Calculated properties

Task: estimate the r2SCAN+rVV10 result for YH<sub>2</sub>Cl (No. 166).
Answer: average atomic basin volume of yttrium from Bader analysis 13.4 Å3, average atomic basin volume of hydrogen from Bader analysis 7.7 Å3 and average atomic basin volume of chlorine from Bader analysis 28.6 Å3

Task: estimate the r2SCAN+rVV10 result for HgCsSiTe<sub>3</sub> (No. 12).
Answer: average atomic basin volume of cesium from Bader analysis 38.8 Å3, average atomic basin volume of mercury from Bader analysis 30.7 Å3, average atomic basin volume of silicon from Bader analysis 16.1 Å3 and average atomic basin volume of tellurium from Bader analysis 45.5 Å3

Q: What does DFT-r2SCAN give for InAuAgMg (No. 216)?
A: The average atomic basin volume of magnesium from Bader analysis is 6.0 Å3, the average atomic basin volume of silver from Bader analysis is 21.8 Å3, the average atomic basin volume of gold from Bader analysis is 27.5 Å3 and the average atomic basin volume of indium from Bader analysis is 19.0 Å3.

Task: estimate the DFT-r2SCAN result for NiTi<sub>6</sub>C<sub>4</sub> (No. 63).
Answer: average atomic basin volume of titanium from Bader analysis 9.1 Å3, average atomic basin volume of nickel from Bader analysis 20.2 Å3 and average atomic basin volume of carbon from Bader analysis 13.0 Å3

Q: What does DFT-r2SCAN give for NbTa<sub>2</sub>Ti (No. 225)?
A: The average atomic basin volume of titanium from Bader analysis is 11.4 Å3, the average atomic basin volume of tantalum from Bader analysis is 20.8 Å3 and the average atomic basin volume of niobium from Bader analysis is 18.3 Å3.

Task: estimate the DFT-r2SCAN result for Sr2Ir2Ga2B (C2/m).
Answer: average atomic basin volume of strontium from Bader analysis 19.1 Å3, average atomic basin volume of iridium from Bader analysis 27.6 Å3, average atomic basin volume of gallium from Bader analysis 21.1 Å3 and average atomic basin volume of boron from Bader analysis 11.2 Å3

Task: estimate the r2SCAN+rVV10 result for AgK<sub>2</sub>PS<sub>4</sub> (No. 2).
Answer: average atomic basin volume of potassium from Bader analysis 21.6 Å3, average atomic basin volume of silver from Bader analysis 21.6 Å3, average atomic basin volume of phosphorus from Bader analysis 10.4 Å3 and average atomic basin volume of sulfur from Bader analysis 31.0 Å3

Q: What does r2SCAN+rVV10 give for SrAgNaBr<sub>4</sub> (No. 74)?
A: The average atomic basin volume of sodium from Bader analysis is 9.4 Å3, the average atomic basin volume of silver from Bader analysis is 25.5 Å3, the average atomic basin volume of strontium from Bader analysis is 19.3 Å3 and the average atomic basin volume of bromine from Bader analysis is 41.1 Å3.

Q: What does DFT-r2SCAN give for ZnNa<sub>2</sub>KF<sub>5</sub> (No. 71)?
A: The average atomic basin volume of potassium from Bader analysis is 19.6 Å3, the average atomic basin volume of sodium from Bader analysis is 8.5 Å3, the average atomic basin volume of zinc from Bader analysis is 8.1 Å3 and the average atomic basin volume of fluorine from Bader analysis is 15.7 Å3.

Q: What does DFT-r2SCAN give for In<sub>5</sub>ScY<sub>4</sub> (No. 123)?
A: The average atomic basin volume of yttrium from Bader analysis is 18.6 Å3, the average atomic basin volume of scandium from Bader analysis is 13.7 Å3 and the average atomic basin volume of indium from Bader analysis is 33.6 Å3.

Q: What does r2SCAN+rVV10 give for LiAg4Cl5 (P3m1)?
A: The average atomic basin volume of lithium from Bader analysis is 3.7 Å3, the average atomic basin volume of silver from Bader analysis is 23.3 Å3 and the average atomic basin volume of chlorine from Bader analysis is 29.3 Å3.

Task: estimate the r2SCAN+rVV10 result for AgYTe<sub>2</sub> (No. 113).
Answer: average atomic basin volume of silver from Bader analysis 23.3 Å3, average atomic basin volume of yttrium from Bader analysis 16.1 Å3 and average atomic basin volume of tellurium from Bader analysis 38.9 Å3

Q: What does DFT-r2SCAN give for PdMgSc<sub>2</sub> (No. 123)?
A: The average atomic basin volume of scandium from Bader analysis is 13.6 Å3, the average atomic basin volume of magnesium from Bader analysis is 9.1 Å3 and the average atomic basin volume of palladium from Bader analysis is 36.5 Å3.

Q: What does r2SCAN+rVV10 give for CdLiK<sub>2</sub>Br<sub>5</sub> (No. 36)?
A: The average atomic basin volume of potassium from Bader analysis is 21.3 Å3, the average atomic basin volume of lithium from Bader analysis is 3.8 Å3, the average atomic basin volume of cadmium from Bader analysis is 17.4 Å3 and the average atomic basin volume of bromine from Bader analysis is 39.7 Å3.

Q: What does DFT-r2SCAN give for Rh<sub>2</sub>Co<sub>3</sub>Ca<sub>2</sub>B<sub>4</sub> (No. 69)?
A: The average atomic basin volume of calcium from Bader analysis is 12.0 Å3, the average atomic basin volume of cobalt from Bader analysis is 12.3 Å3, the average atomic basin volume of rhodium from Bader analysis is 16.1 Å3 and the average atomic basin volume of boron from Bader analysis is 9.7 Å3.

Q: What does DFT-r2SCAN give for Ga<sub>6</sub>Rh<sub>5</sub>Ru (No. 71)?
A: The average atomic basin volume of ruthenium from Bader analysis is 16.3 Å3, the average atomic basin volume of rhodium from Bader analysis is 16.2 Å3 and the average atomic basin volume of gallium from Bader analysis is 10.7 Å3.

Q: What does DFT-r2SCAN give for Zn<sub>4</sub>Cu<sub>4</sub>Ni (No. 139)?
A: The average atomic basin volume of nickel from Bader analysis is 12.0 Å3, the average atomic basin volume of copper from Bader analysis is 12.1 Å3 and the average atomic basin volume of zinc from Bader analysis is 12.4 Å3.

Q: What does DFT-r2SCAN give for Pa2Ir6B (Fm-3m)?
A: The average atomic basin volume of protactinium from Bader analysis is 16.6 Å3, the average atomic basin volume of iridium from Bader analysis is 17.2 Å3 and the average atomic basin volume of boron from Bader analysis is 5.7 Å3.

Q: What does r2SCAN+rVV10 give for CdMgGeCl<sub>6</sub> (No. 102)?
A: The average atomic basin volume of magnesium from Bader analysis is 5.6 Å3, the average atomic basin volume of cadmium from Bader analysis is 15.8 Å3, the average atomic basin volume of germanium from Bader analysis is 16.3 Å3 and the average atomic basin volume of chlorine from Bader analysis is 30.0 Å3.

Task: estimate the DFT-r2SCAN result for BiBa<sub>2</sub>TlO<sub>6</sub> (No. 12).
Answer: average atomic basin volume of thallium from Bader analysis 14.8 Å3, average atomic basin volume of barium from Bader analysis 23.3 Å3, average atomic basin volume of bismuth from Bader analysis 12.3 Å3 and average atomic basin volume of oxygen from Bader analysis 14.2 Å3

Q: What does DFT-r2SCAN give for Tb<sub>3</sub>NdS<sub>6</sub> (No. 11)?
A: The average atomic basin volume of neodymium from Bader analysis is 18.9 Å3, the average atomic basin volume of terbium from Bader analysis is 16.2 Å3 and the average atomic basin volume of sulfur from Bader analysis is 28.7 Å3.

Task: estimate the r2SCAN+rVV10 result for Lu(NH3)Br3 (P-1).
Answer: average atomic basin volume of lutetium from Bader analysis 13.8 Å3, average atomic basin volume of nitrogen from Bader analysis 17.5 Å3, average atomic basin volume of hydrogen from Bader analysis 3.9 Å3 and average atomic basin volume of bromine from Bader analysis 39.3 Å3

Q: What does DFT-r2SCAN give for Al<sub>5</sub>P<sub>3</sub>S<sub>3</sub> (No. 25)?
A: The average atomic basin volume of aluminum from Bader analysis is 5.9 Å3, the average atomic basin volume of phosphorus from Bader analysis is 34.4 Å3 and the average atomic basin volume of sulfur from Bader analysis is 34.0 Å3.

Task: estimate the DFT-r2SCAN result for Ni<sub>2</sub>CoCr (No. 119).
Answer: average atomic basin volume of chromium from Bader analysis 9.8 Å3, average atomic basin volume of cobalt from Bader analysis 11.3 Å3 and average atomic basin volume of nickel from Bader analysis 11.5 Å3